Simulation summary

We ran HSE06 on In on Hf's site next to Y on Hf's site in monoclinic HfO2 [P21/c] (charge -1, spin 1/2, about C1 symmetry, nucleus: O with 3 Hf at 2.06 to 2.13 Å, 2.54 Å from the atom with the most spin) (remark: this charge is never the stable one) and found that its atomic p spin population ρ_p (PAW sphere) is 0.061 electrons. When Co(CH2CHCH2)(CO)3* → Co(CH2CHCH2)(CO)2* + CO* on Cl-precovered, Si-terminated CoSi2(111) (8.1 Cl/nm²) (1.49 nm² cell) is calculated with harmonic transition-state theory on rev-vdW-DF2 (remark: this method missed its lab check on clean surfaces' barriers; the surface itself rearranges; the layer rearranges into a higher form than its reference, and a lower one may exist; the barrier may be far too high, as the top wasn't joined to the reactant; no saddle, as the path falls straight to the products; may be too fast, as any rise to the separated fragments isn't counted), the log10 of the rate constant of the forward reaction in s⁻¹ at 200 °C is 5.9, the log10 of the rate constant of the forward reaction in s⁻¹ at 300 °C is 6.9 and the log10 of the rate constant of the forward reaction in s⁻¹ at 400 °C is 7.5. When Zn2SnO4 (P4122) with 6.25% Sb substitution for Zn (1.5×10²¹ cm⁻³) (periodic array of neutral dopants, site beside 4 O, at the undoped r2SCAN lattice, site symmetry 2, no spin-orbit coupling) is calculated with TASK on r2SCAN geometries (remark: the same calculation in HSE06 missed its lab check), the ΔE_BM (pristine host, rigid-band model, equal electron density) is 1.284 eV, the optical effective mass of the undoped host in the rigid-band approximation at the same electron concentration is 0.487 m0 and the unscreened plasma frequency ħω_p (rigid-band model of the undoped host, same electron density) is 2.09 eV. We ran r2SCAN+rVV10//rev-vdW-DF2 on the reaction Ru(C6H6)(chd)* → Ru(C6H6)* + chd* on Ru(10-15) precovered with 1.2 chd per nm² (1.69 nm² cell, chd: 1,3-cyclohexadiene) (remark: the same calculation in rev-vdW-DF2 missed its lab check on clean surfaces' barriers; an adsorbate's ring lies on the surface, and has nearly left its metal; DFT didn't follow the whole path) and found that its forward barrier E_a,fwd, referenced to the adsorbed reactant is 0.14 eV. When near-interface Ga dangling bond (N3 backbonds) + SH, SiO2 on polar GaN (0.7 Å into the GaN from interface 1, the Ga face, (0001), of GaN against SiO2) is calculated with HISS (remark: one site in one model; the site was built around H, so may be tight; a lower structure may be missing; the passivant also bonds to other atoms; its depth differs with its charge; not checked against measurements), the passivation reaction energy (negative if exothermic) exchanging atoms with orthorhombic S8 and H2 molecules (Fermi level at mid-gap of GaN) is -0.39 eV and the passivation ΔE (exothermic negative) for reaction with H2S giving off 1/2 H2, Fermi level at gap center of GaN is 0.10 eV. We ran HSE06 on Li on Zn's site next to Sn on Ga's site in InGaZnO4 [P2/m] (Ga and Zn ordered in rows, charge +1, spin 1/2, about C1 symmetry, nucleus: Li with 4 O at 1.91 to 2.14 Å, part of the defect, 2.14 Å from the atom with the most spin) and found that its contact hyperfine coupling to the lithium-7 nucleus is -2.59 MHz, its anisotropic ⁷Li hyperfine constant b (A∥ = a + 2b) is 2.15 MHz, its e²qQ/h for ⁷Li is -0.16 MHz, its site spin magnetisation (Voronoi-cell integration) is -0.004 electrons and its atomic p spin population ρ_p (PAW sphere) is -0.001 electrons. We ran HSE06 ΔSCF on a Ge atom (bonded to 1 F at 1.82 Å and 3 Ge at 2.42 to 2.58 Å; bonded to the added F; 0.8 Å into the Ge from the interface) at a Ge dangling bond (backed by three Ge) with added F (charge 0; at the interface) in a stack of (001)Ge/HfO2 structure (remark: atoms' shifts narrowly missed their lab check; one small model of the interface) and found that its Ge 2p core-level shift (CLS) referenced to the same atom in the defect-free cell is 0.79 eV. When K hopping between interstitial positions in sinoite (disilicon dinitride oxide) (path: the lowest for long-range travel along one line, charge +1) is calculated with r2SCAN (remark: not checked against measurements), the energy barrier to migration with the cell volume changed hydrostatically by -1.5% is 0.916 eV, the energy barrier to migration with the cell volume changed hydrostatically by +1.5% is 0.881 eV, the diffusion barrier at -2% equibiaxial strain in the (001) plane is 0.967 eV, the diffusion barrier at +2% equibiaxial strain in the (001) plane is 0.837 eV, the migration energy at -1% strain under uniaxial stress along [100] is 0.882 eV and the migration energy at +1% strain under uniaxial stress along [100] is 0.918 eV. When an O atom (of a hydroxyl; neighbours Ga at 1.85 Å (which has 5 O), Ga at 2.01 Å (6 O); H at 1.003 Å; 1.0 Å from the defect) at interstitial H (charge -1; as a hydroxyl; nearest metals Ga at 2.4 Å, Ga at 2.5 Å, Ga at 2.7 Å, Ga at 3.3 Å and Ga at 3.3 Å) in amorphous Ga2O3 is calculated with r2SCAN (remark: not checked against measurements; a learned potential made the glass; metals trap two of the electrons; includes a lasting rearrangement of the glass; without the cell's charged background, about 0.2 eV higher per unit of positive charge; with the core hole its sign may differ), the initial-state O 1s core-level shift (CLS) from the mean O binding energy in the defect-free film is -0.07 eV and the O 1s BE shift (initial state only, same atom, defective minus pristine) is -0.01 eV. We ran harmonic transition-state theory on optB88-vdW//rev-vdW-DF2 on the reaction cyclo[CH2CH2CH2CHCH]* → cyclo[CH2CH2CHCHCH]* + H* on Mo/N-terminated β-Mo2N(001) (remark: the same calculation in rev-vdW-DF2 missed its lab check on barriers) and found that its log10 of the rate constant of the forward reaction in s⁻¹ at 200 °C is 9.6, its log10 of the rate constant of the forward reaction in s⁻¹ at 300 °C is 10.1, its log10 of the rate constant of the forward reaction in s⁻¹ at 400 °C is 10.5, its common logarithm of the rate constant of the back reaction in s⁻¹ per site, at 300 °C and unit coverages is 6.3 and its base-10 logarithm of the reactive sticking coefficient at 300 °C is 0.0. When the Mn-Mn pair (Mn on Cu's site) in copper dialuminide [I4/mcm, no. 140] (θ phase structure, 96-site supercell) is calculated with RPBE on rescaled r2SCAN geometries (remark: not checked against measurements; the functionals find different magnetic states; only an order of magnitude, with no vibrational entropy), the equilibrium log₁₀[c_pair/(c_1 c_2)] in dilute solution at 100 °C (c_1 and c_2 for unpaired atoms, all concentrations per host atom) is 3.7 and the equilibrium log₁₀[c_pair/(c_1 c_2)] in dilute solution at 400 °C (c_1 and c_2 for unpaired atoms, all concentrations per host atom) is 2.3. We ran r2SCAN+rVV10 on ML HfS2 atop polar ML CuBiP2S6 (√3×√3 on 1×1 cells, rotated by 30°, the polar layer strained to fit) (remark: not checked against measurements) and found that its CuBiP2S6 layer biaxial strain is 0.52 %, its lone-CuBiP2S6-layer potential step magnitude on this lattice is 0.282 V and its HfS2 layer biaxial strain is 0.00 %. We ran r2SCAN on an added oxygen atom in amorphous W39Si23N38 (in one cell, at the highest saddle of the easiest endless path, with nearby atoms Si 1.70, Si 1.81, N 2.34 Å away, without zero-point energy) (remark: not checked against measurements; a most stable site has a host atom moved to another place, and a lower one may have been missed; for H in metallic glasses such barriers are mostly above the measured ones; a learned potential made the glass) and found that its diffusion activation energy E_D is 3.07 eV. When the reaction Ru(acac)3* → Ru(acac)2* + acac* on Al-terminated RuAl(100) precovered with 4.3 C2H5 per nm² (1.61 nm² cell, acac: acetylacetonate) is calculated with RPBE//rev-vdW-DF2 (remark: a lower path may have been missed; only an estimate, as no saddle converged; the reactant is unbound in this method, so this means little), the forward barrier E_a,fwd, referenced to the adsorbed reactant is 1.94 eV. When SiH3N(CH3)2* → N(CH3)2* + SiH3* on C54-TiSi2(111) (Si-terminated) with 8.8 Br/nm² preadsorbed (1.36 nm² cell) is calculated with optB88-vdW//rev-vdW-DF2 (remark: the same calculation in rev-vdW-DF2 missed its lab check on clean surfaces' barriers; the surface itself rearranges; an adsorbed state may be short-lived; it may split as it lands; the layer has a lower arrangement that the search missed; the layer rearranges into a higher form than its reference, and a lower one may exist; the search may have missed a lower arrangement of the layer; may include a further rebuilding of the surface; the layer is metastable; only an estimate, as no saddle converged), the forward barrier E_a,fwd, referenced to the adsorbed reactant is 2.36 eV. When Nb replacing Al in α-alumina (charge 0, spin 1, about C3 symmetry, nucleus: Al with 6 O at 1.84 to 1.97 Å, 2.86 Å from the atom with the most spin, mean of 3 alike) is calculated with HSE06 (remark: the isotropic part lacks core polarization), the ²⁷Al isotropic hyperfine coupling constant is 1.55 MHz and the ²⁷Al anisotropic hyperfine constant b (A∥ = a + 2b) is 0.70 MHz. When HOAc-aided hydrolytic cleavage of Si-O in SiF3-OSi(OH)3 in water, SiF3-OSi(OH)3 being a cluster model of SiO2 (3 further explicit waters, etchant at 1 mol/L, an alternative to the lowest path found, associative path) is calculated with r2SCAN-D4/SMD//B3LYP-D4 (remark: this method missed its lab check), the Gibbs energy of activation at 25 °C taken as the largest increase from the reactants or any preceding minimum is 27.6 kJ mol⁻¹. When NaCl-type SrO with 4 Be substituted for Sr per 16 formula units (one quasi-random cell, stress-free, space group P1) is calculated with HSE06 on r2SCAN+rVV10 geometries (remark: not checked against measurements), the theoretical bandgap is 4.96 eV. When a surface Zr atom (bonded to 6 O, and to Cl of the adsorbate; 1.5 Å below the adsorbate-free surface's top heavy atom; one of 2 alike) beside intact adsorbed HfCp2Cl2 on hydroxylated (-111) face of monoclinic-phase ZrO2 bearing 4.5 bridging OH groups per square nanometer (coverage 0.75 per nm²) is calculated with r2SCAN+rVV10 (remark: partly dissociated, with a bond stretched by over 18%; at best metastable, as a reacted form is lower; a bond of the surface opens), the smallest bonded Zr–O distance is 2.05 Å, the Zr-O bond length (max) is 2.30 Å and the surface–adsorbate Zr–Cl bond length is 2.78 Å. We ran r2SCAN on r2SCAN+rVV10 geometries on a C atom (bonded to 2 H and 2 C; C-C 1.51 to 1.52 Å) of intact adsorbed BuSH on clean (110) surface of tungsten (coverage 0.88 per nm²) (remark: at best metastable, as a reacted form is lower) and found that its net Bader charge of the carbon atom in the ground state is 0.04 e, its Bader charge of C with the core hole (hole charge included) is -1.07 e and its Bader electron gain ΔN of the adsorbate in response to core ionization (overestimates the transferred charge) is 0.45. We ran r2SCAN on r2SCAN+rVV10 geometries on a C atom (in CH3Al; bonded to 3 H and Al) of the adsorbed product of the step O-H* + O-AlMe2* → (O)2AlMe* + CH4 (earlier: AlMe3 monomer binds at O-H and loses Me as CH4) on (0001)-oriented hexagonal La2O3 with a hydroxylated surface carrying 10.0 OH sites per nm² (coverage 0.83 per nm²) (remark: one of several forms of this termination; the surface is metastable, as it has a lower form; the product may have lower forms; a little less sure, as it converged slowly) and found that its Bader charge of C with the core hole (hole charge included) is -1.33 e and its Bader electron gain ΔN of the adsorbate in response to core ionization (overestimates the transferred charge) is 0.12. When an intact O2 molecule in the interstitial space of amorphous In–Ga–Zn oxide (In/Ga/Zn = 1/1/2) (at a site beside a void where it rests at charge 0 as a triplet O2 molecule, with O bonded to no metal, and O bonded to no metal) is calculated with HSE06 (relaxed in HSE06) (remark: a learned potential made the glass; not checked against measurements, and a related check on crystals missed; one site in one model; includes a lasting rearrangement of the glass), the effective correlation energy U is 0.12 eV. We ran HISS on titanium in place of silicon close to where SiO2 meets the polar surfaces of the 4H polytype of SiC (1.3 Å into the 4H-SiC from interface 2, the C face, (000-1), of 4H-SiC against SiO2, at a site bonded to 4 C) (remark: one site in one model; shallow levels aren't counted; includes a wider rearrangement of the stack; its depth differs with its charge) and found that its most stable defect charge state at the valence-band edge of 4H-SiC is 1 e and its stable charge state for E_F at the 4H-SiC conduction band minimum is -2 e. We ran RPBE-D3//r2SCAN+rVV10 on Si2Cl6 adsorbed on Ge(100)-(2×1) with one OH and one H per dimer, all OH on the same side of the row (coverage 0.78 per nm², intact) (remark: not checked against measurements; partly dissociated, with a bond stretched by over 18%) and found that its adsorbate binding energy E_b (more negative = stronger binding) is -0.48 eV.